MgAg₂Al₂ (C2/m, No. 12), (001) in-plane biaxial strain of +2.4%; GGA-PBEsol (remark: doubtful); energy relative to the unstrained cell 5.282 meV/atom
trigonal LiNbO₃, (0001) in-plane biaxial strain of -0.5%; r²SCAN; energy relative to the unstrained cell 0.382 meV/atom; mean in-plane stress, positive in tension -1.172 GPa
MgZrTeO₆ (P312, No. 149), (11-20) in-plane biaxial strain of +1%; GGA-PBEsol; energy relative to the unstrained cell 1.271 meV/atom; mean in-plane stress, positive in tension 1.645 GPa
Al₃BN₂P₂ (P-4m2, No. 115), (001) in-plane biaxial strain of +1.6%; PET-OMat-S+D3(BJ) (machine-learned potential); energy relative to the unstrained cell 3.896 meV/atom; mean in-plane stress, positive in tension 3.003 GPa
K₂NaH₂F (Cm, No. 8), (001) in-plane biaxial strain of -1.2%; r²SCAN; energy relative to the unstrained cell 0.831 meV/atom; mean in-plane stress, positive in tension -0.616 GPa
half-Heusler TiPtGe (F-43m), -1% uniaxial strain along [001]; WC; energy relative to the unstrained cell 0.600 meV/atom; uniaxial stress, positive in tension -1.104 GPa
zinc-blende AlAs (F-43m, No. 216), uniaxially strained by +3% along [110], zero transverse strain; GFN1-xTB (tight binding); energy relative to the unstrained cell 6.299 meV/atom; uniaxial stress, positive in tension 3.007 GPa
TiNiGe (Pnma, No. 62), (001) in-plane biaxial strain of +1.5%; HISS; energy relative to the unstrained cell 5.433 meV/atom; mean in-plane stress, positive in tension 4.424 GPa
MgYScHfO₆ (R3, No. 146), (0001) in-plane biaxial strain of -1.2%; DFT-LDA; energy relative to the unstrained cell 3.842 meV/atom; mean in-plane stress, positive in tension -4.410 GPa
Mg₂SeTe (P4/mmm, No. 123), +2.25% shear deformation between [100] and [001]; MS2; energy relative to the unstrained cell 1.364 meV/atom; shear stress 0.835 GPa
B19 TiAu martensite, (001) in-plane biaxial strain of +1.5%; PET-OMat-S (machine-learned potential); energy relative to the unstrained cell 4.333 meV/atom; mean in-plane stress, positive in tension 2.678 GPa
ScAu₄ (I4/m, No. 87), uniaxially strained by +2.4% along [110], zero transverse strain; PET-OMat-S (machine-learned potential); energy relative to the unstrained cell 5.195 meV/atom; uniaxial stress, positive in tension 3.688 GPa
MgHg₃ZnTe₅ (R3m, No. 160), [11-20] axis strained uniaxially by -2.4%; MACE-MPA-0 (machine-learned potential); energy relative to the unstrained cell 2.596 meV/atom; uniaxial stress, positive in tension -0.990 GPa
SrPb₃S₄ (R-3m, No. 166), [1-100] axis strained uniaxially by -1%; r²SCAN; energy relative to the unstrained cell 0.553 meV/atom; uniaxial stress, positive in tension -0.651 GPa
wurtzite InSb (P63mc), +4.5% shear strain between [0001] and [1-100]; GGA-PBEsol; energy relative to the unstrained cell 3.454 meV/atom; shear stress 0.721 GPa
Cu2CdGeTe4 (I-42m), +0.8% uniaxial strain along [001]; r2SCAN+D3(BJ)-ATM; energy relative to the unstrained cell 0.210 meV/atom; uniaxial stress, positive in tension 0.305 GPa
BiSbSTeSe (Cm), -1% biaxial strain in the (100) plane; rVV10; energy relative to the unstrained cell 1.384 meV/atom; mean in-plane stress, positive in tension -0.740 GPa
lithium niobate-type MgTiO₃, [11-20] axis strained uniaxially by -1%; PET-OMat-S (machine-learned potential); energy relative to the unstrained cell 0.710 meV/atom; uniaxial stress, positive in tension -2.171 GPa
Zr₂As (I4/mmm, No. 139), [001] axis strained uniaxially by +2%; PET-OMAD-S (machine-learned potential); energy relative to the unstrained cell 4.726 meV/atom; uniaxial stress, positive in tension 3.938 GPa
Mg₃N₂ (P6₃/mmc, No. 194), -2.25% biaxial strain in (0001), no Poisson relaxation; SG4; energy relative to the unstrained cell 13.16 meV/atom; mean in-plane stress, positive in tension -7.775 GPa
coesite (SiO₂) (C2/c, No. 15), (100) in-plane biaxial strain of +2.4%; PET-OMAD-S (machine-learned potential); energy relative to the unstrained cell 7.800 meV/atom; mean in-plane stress, positive in tension 4.268 GPa
MgZn₅Te₆ (P3m1, No. 156), (10-10) in-plane biaxial strain of +1.6%; GGA-PBEsol; energy relative to the unstrained cell 3.864 meV/atom; mean in-plane stress, positive in tension 1.327 GPa
CuAlCOCl₄ (P-1, No. 2), [100] axis strained uniaxially by +0.5%; r2SCAN+D4; energy relative to the unstrained cell 0.033 meV/atom; uniaxial stress, positive in tension 0.059 GPa
K₃InBr₄ (I4/mmm, No. 139), +3.6% biaxial strain in (001), no Poisson relaxation; r2SCAN+SOC; energy relative to the unstrained cell 11.18 meV/atom; mean in-plane stress, positive in tension 1.228 GPa